Calculated properties

compound, space group, system, theory, remark, result
L12 CrPt3, Pm-3m, -, HSE06, doubtful: it includes the strain energy of another functional's geometry, ΔEf -0.34 eV/atom
monoclinic SnY₄PTe₂, P2/m, -, PBEsol, -, electronic density of states near the Fermi level (within about 0.4 eV) 0.317 states/eV per atom
rhombohedral KFrCl₂(11-20) surface, R-3m, 7.0 Å thin film, PBEsol+SOC, -, conduction band minimum below the vacuum level 1.58 eV
boron carbide (B₁₃C₂), -, "In_{B} (next to 2 C), on 1 of 26 sublattice sites", r2SCAN, -, electronic density of states near the Fermi level (within about 0.4 eV) 0.114 states/eV per atom
TiNiAg, I4mm, -, HSE06, -, electronic density of states near the Fermi level (within about 0.2 eV) 0.284 states/eV per atom; mean Fermi speed 5.457 10⁵ m/s
monoclinic CdNaRbO₂, C2/c, -, HSE06, -, "cell length a 7.432 angstrom; unit cell dimension b 10.12 angstrom; unit-cell parameter c 6.091 angstrom; crystallographic density Dx 4.638 g/cm³; avg. NN distance rNN 2.371 angstrom; ∠(a, c) of the conventional cell 127.8 degrees"
BaIrNiZn, R3m, -, PBEsol, -, elastic tensor component C13 26.20 GPa; elastic tensor component C33 111.6 GPa; elastic tensor component C44 8.52 GPa; νH 0.353
fluorite-type platinum dialuminide, -, -, LAK, -, electronic density of states near the Fermi level (within about 0.4 eV) 0.378 states/eV per atom
monoclinic Sn₃Ge₄Te₇, Cm, "Al_{Sn} (site 3 of 3), on 1 of 12 sublattice sites", PBEsol, -, cell length a 7.361 angstrom; unit cell dimension b 4.264 angstrom; unit-cell parameter c 25.06 angstrom; mean distance between the dopant and its 6 nearest neighbours 2.982 angstrom; per-atom volume change ΔV/V0 -1.101 %
orthorhombic Ti₅Sb(010) surface, Cmmm, 19.5 Å thin film, LDA, -, electronic density of states near the Fermi level (within about 0.2 eV) 1.519 states/eV per atom
monoclinic CrCuBaTe₃(010) surface, P2₁/m, 6.3 Å thin film, r2SCAN+rVV10, -, work function φ 3.90 eV
cubic AgW₃, Pm-3m, "V_{W}⁰, supercell size: 32 atoms, chemical potential limit: W-rich", PET-MAD-S 1.6 (machine-learned potential), -, energy of formation 1.68 eV
cubic InAgPtSc(110) surface, F-43m, 11.6 Å thin film, TM, doubtful: it includes the strain energy of another functional's geometry, surface energy per unit area 1.45 J/m^2
orthorhombic Mo₄C₃Si, Pmm2, "Nᵢ⁰, 32 atoms per supercell, pure elements as reference", r2SCAN, -, energy of formation 1.73 eV
rhombohedral Zn₂Be₂MgS₅(11-20) surface, R3m, 7.3 Å thin film, r2SCAN, -, surface energy per unit area 0.46 J/m^2
monoclinic Mo₂W₂P₅As₃, Cm, "V_{P}⁰ (next to 2 Mo, 1 P and 2 W), 36 atoms per supercell, pure elements as reference", HSE06, doubtful: it includes the strain energy of another functional's geometry, energy of formation 4.19 eV
monoclinic Zr₄HfSe₁₀, C2/m, -, HSE06+D3(BJ), -, theoretical max. energy gap near EF 1.007 eV; theoretical energy of the lowest unoccupied state relative to the highest occupied state 1.007 eV
MoSi2-type Al₂Os(001) surface, -, 16.6 Å thin film, r2SCAN, -, work function φ 3.19 eV
rocksalt cadmium(II) sulfide, -, "Lu_{Cd}, doped with 6.25% lutetium", PBEsol, -, theoretical energy of the lowest unoccupied state relative to the highest occupied state 0.000 eV
tetragonal Ni₄Co₄Mn, I4/mmm, -, PET-OMat-S (machine-learned potential), -, Hill-averaged shear modulus GH 87.51 GPa; VRH Young's modulus 222.9 GPa; elastic tensor component C11 307.3 GPa; elastic tensor component C12 50.73 GPa; elastic tensor component C13 130.7 GPa; elastic tensor component C33 239.1 GPa
cubic Ba₄Sb₃, I-43d, "V_{Ba}⁰, supercell size: 28 atoms, chemical potential limit: Ba-rich", rMS-RPBEl, doubtful: it includes the strain energy of another functional's geometry, energy of formation 3.51 eV
hexagonal GaZr₄C₂P, P-6m2, "Hf_{Zr} (site 2 of 2), doped with 25% hafnium", optB88-vdW, -, electronic density of states near the Fermi level (within about 0.4 eV) 0.400 states/eV per atom
triclinic GaAlCs₂C₄O₁₂, P-1, -, HSE06, -, theoretical bandgap 6.12 eV
rhombohedral Cu₃CoYMg, R3m, -, LDA, -, electronic density of states near the Fermi level (within about 0.4 eV) 0.670 states/eV per atom